DFT results

| compound | space group | system | method | remark | result |
|---|---|---|---|---|---|
| the gas-phase dissociation Te(CF3)Cl → Te(CF3) + Cl | - | - | B2GP-PLYP-D3(BJ)//ωB97X-D3(BJ) | not checked against measurements | BDE(0 K) 2.49 eV |
| IGZO | P2/m | sulfur-on-oxygen substitution, Ga and Zn ordered in rows, charge +1, spin 1/2, on the O site with 2 Ga and 2 Zn at a mean 2.03 Å, about Cs symmetry, nucleus: Ga with 3 O at 1.82 to 1.89 Å and 1 S at 2.25 Å, 2.25 Å from the atom with the most spin, mean of 2 alike | r2SCAN on HSE06 geometries | this charge is never the stable one | integrated spin magnetization in the atom's Voronoi volume -0.006 electrons |